caesium hydride (CsH) (#221), +1% biaxial strain in the (111) plane | PET-OMAD-S (machine-learned potential) | E_strained − E_unstrained: 0.367 meV atom⁻¹ | average in-plane stress (tensile positive): 0.224 GPa
tetragonal perovskite potassium metaniobate, -2% biaxial strain in the (110) plane | PET-OMAD-S+D3(BJ) (machine-learned potential) (remark: doubtful) | E_strained − E_unstrained: 8.655 meV atom⁻¹ | average in-plane stress (tensile positive): -5.609 GPa
Hf3InO (#63), +3% biaxial strain in the (001) plane, other dimensions held | MACE-MPA-0 (machine-learned potential) | E_strained − E_unstrained: 27.84 meV atom⁻¹ | average in-plane stress (tensile positive): 7.896 GPa
La3Rh4Ge4 (#71), +1.5% biaxial strain in the (001) plane | PET-OMAD-S (machine-learned potential) | E_strained − E_unstrained: 3.229 meV atom⁻¹ | average in-plane stress (tensile positive): 1.712 GPa
AgNiS2 (#194), +0.75% biaxial strain in the (0001) plane | PET-OMat-S (machine-learned potential) | E_strained − E_unstrained: 0.696 meV atom⁻¹ | average in-plane stress (tensile positive): 0.823 GPa
Sc2PtCu2 (#139), -1.6% uniaxial strain along [110] | PET-OMat-S (machine-learned potential) | E_strained − E_unstrained: 2.182 meV atom⁻¹ | uniaxial tensile stress (negative in compression): -2.659 GPa
MgCu2O3 (Pmmn), +1% uniaxial strain along [100] | r²SCAN | E_strained − E_unstrained: 0.765 meV atom⁻¹ | uniaxial tensile stress (negative in compression): 2.853 GPa
ilmenite-type zinc metatitanate, +3% biaxial strain in the (0001) plane | PBEsol | E_strained − E_unstrained: 21.94 meV atom⁻¹ | average in-plane stress (tensile positive): 11.42 GPa
C40 chromium disilicide, +1.5% biaxial strain in the (0001) plane | PET-MAD-S 1.6 (machine-learned potential) | E_strained − E_unstrained: 6.110 meV atom⁻¹ | average in-plane stress (tensile positive): 5.501 GPa
IrCu4Ag (P3m1), +3% uniaxial strain along [11-20] | r²SCAN | E_strained − E_unstrained: 4.350 meV atom⁻¹ | uniaxial tensile stress (negative in compression): 3.806 GPa
Al2B4As3PSb2 (Cm), -1.5% uniaxial strain along [010] | PBEsol | E_strained − E_unstrained: 2.266 meV atom⁻¹ | uniaxial tensile stress (negative in compression): -2.769 GPa
SnGe2Si2 (Imm2), +4.5% uniaxial strain along [100] | GFN1-xTB (tight binding) | E_strained − E_unstrained: 11.67 meV atom⁻¹ | uniaxial tensile stress (negative in compression): 3.133 GPa
Ag6GeSO8 (#141), +3% shear strain between [100] and [001] | MACE-MPA-0 (machine-learned potential) | E_strained − E_unstrained: 0.995 meV atom⁻¹ | tangential stress: 0.721 GPa
CuAgB2Se4 (#82), +1.5% biaxial strain in the (001) plane | LDA | E_strained − E_unstrained: 2.744 meV atom⁻¹ | average in-plane stress (tensile positive): 1.693 GPa
HfFeAl5 (P4/mmm), -3.6% biaxial strain in the (110) plane | MACE-MPA-0 (machine-learned potential) | E_strained − E_unstrained: 38.90 meV atom⁻¹ | average in-plane stress (tensile positive): -11.28 GPa
Co3PdNi4 (#12), +2% biaxial strain in the (100) plane, other dimensions held | SevenNet-0 (machine-learned potential) | E_strained − E_unstrained: 12.20 meV atom⁻¹ | average in-plane stress (tensile positive): 8.155 GPa